Calculations on S1 Si1 Ti1 [P4/nmm] with r2SCAN meta-GGA yield a formation energy of -1.1 eV per atom.
With r2SCAN meta-GGA, we obtain for Hf4 N1 O1 [I41md] a formation energy of -1.6 eV per atom.
With r2SCAN meta-GGA, we obtain for Al1 S1 Se2 Y4 [P2/m] a formation energy of -1.7 eV per atom.
Calculations on Au5 Mg6 Ni1 [Cmmm] with r2SCAN meta-GGA yield a formation energy of -0.5 eV per atom.
Calculations on C12H12N2O2S2 [P-1] with r2SCAN+rVV10 yield a formation energy of -0.2 eV per atom.
Calculations on InGeTaO6 [P-31c] with r2SCAN meta-GGA yield a formation energy of -2.3 eV per atom.
With r2SCAN meta-GGA, we obtain for Ca3Mg3Zn8 [Immm] a formation energy of -0.2 eV per atom.
With r2SCAN meta-GGA, we obtain for C1 Hf1 Ta1 [P3m1] a formation energy of -0.7 eV per atom.
Calculations on KMgScCl6 [P-31c] with r2SCAN+rVV10 yield a formation energy of -2.4 eV per atom.
Calculations on Li7 Se6 U1 [R3] with r2SCAN meta-GGA yield a formation energy of -1.4 eV per atom.
Calculations on Au1 Fr1 Po1 [Pmma] with r2SCAN+rVV10 yield a formation energy of -0.6 eV per atom.
Calculations on Hf3 Mg2 N6 Sc1 [C2/m] with r2SCAN meta-GGA yield a formation energy of -1.8 eV per atom.
With r2SCAN meta-GGA, we obtain for Ag3 Ca1 In3 [Pmmn] a formation energy of -0.2 eV per atom.
Calculations on As4 Co4 Hf1 Zr2 [Pm] with r2SCAN meta-GGA yield a formation energy of -0.7 eV per atom.
Calculations on Al5 Pt1 V6 [Immm] with r2SCAN meta-GGA yield a formation energy of -0.5 eV per atom.
Calculations on Mn1 Te4 Ti1 [C2/m] with r2SCAN+rVV10 yield a formation energy of -0.6 eV per atom.